PBEsol on HSE06 geometries run on 4H-silicon carbide, B_Si–Be_Si pair, 4H structure, defect charge 0, electron spin 1/2, pair of hexagonal Si lattice sites, roughly C1 symmetry (remark: the cell is far too small for this state) finished: total spin-up minus spin-down population of the B atoms = 0.00 electrons, total spin-up minus spin-down population of the Be atoms = 0.01 electrons, total spin-up minus spin-down population of the C atoms = 0.90 electrons, total spin-up minus spin-down population of the Si atoms = 0.08 electrons
r²SCAN on HSE06 geometries run on BN (space group F-43m), Si on B's site, charge 0, spin 1/2, about C3v symmetry (remark: this charge is never the stable one; the cell is far too small for this state) finished: total spin-up minus spin-down population of the B atoms = 0.71 electrons, total spin-up minus spin-down population of the N atoms = 0.25 electrons, total spin-up minus spin-down population of the Si atoms = 0.04 electrons
r²SCAN on HSE06 geometries run on rocksalt magnesium oxide, B_Mg–Ti_Mg pair, -1 charge state, spin-1, near-Cs symmetry finished: total spin-up minus spin-down population of the B atoms = 0.44 electrons, total spin-up minus spin-down population of the Mg atoms = 0.04 electrons, total spin-up minus spin-down population of the O atoms = 0.30 electrons, total spin-up minus spin-down population of the Ti atoms = 1.22 electrons
PBEsol on HSE06 geometries run on orthorhombic disilicon dinitride oxide (Si2N2O) (space group Cmc2_1), B_Si–N_O pair, charge state -1, total spin 1/2, approximate point group C1 finished: total spin-up minus spin-down population of the B atoms = -0.01 electrons, total spin-up minus spin-down population of the N atoms = 0.96 electrons, total spin-up minus spin-down population of the O atoms = 0.02 electrons, total spin-up minus spin-down population of the Si atoms = 0.03 electrons